{"formula": "BaCuSn2", "sg": "#63", "case": "(110) slab", "xc": "DFT (LDA)", "work function φ [eV]": 3.03}
{"formula": "Ba3La4O9", "sg": "#146", "xc": "r²SCAN0, of the electrons alone, at long wavelengths", "birefringence": 0.010, "RI": 1.891}
{"formula": "CaZnSn2As4", "sg": "I-4", "case": "temperature: 300, mass of: Ca, mass: 24.3", "xc": "Boltzmann equation in r²SCAN+rVV10, with Ca's mass set to 24.3", "coherence fraction κC/(κP + κC) at 300 K from r2SCAN BTE calculations with one element's mass modified [%]": 7.84, "four-phonon scattering fraction for heat-carrying modes at 300 K from the Boltzmann transport equation with r2SCAN and an altered atomic mass for one element [%]": 13.5, "κ-weighted median phonon MFP at 300 K with mass substitution on one element (Boltzmann transport, r2SCAN meta-GGA) [nm]": 8.7, "r2SCAN phonon thermal conductivity in the a direction at 300 K from Boltzmann transport theory with one element's mass artificially altered [W/m-K]": 1.70, "b-axis lattice thermal conductivity at 300 K (BTE, r2SCAN) with the atomic mass of one element changed [W/m-K]": 1.70, "lattice thermal conductivity along the c axis at 300 K (BTE, r2SCAN, one element's mass modified) [W/m-K]": 1.48}
{"formula": "Nb3Ni", "sg": "#223", "case": "(111) slab, NM calculation", "xc": "DFT (r2SCAN)", "work function φ [eV]": 3.77}